Calculated properties

Within r2SCAN+rVV10, BaYS2 (R3m) is found to have a λ at the reflectance dip of 550 nm and a R at the reflectance dip of 5 %.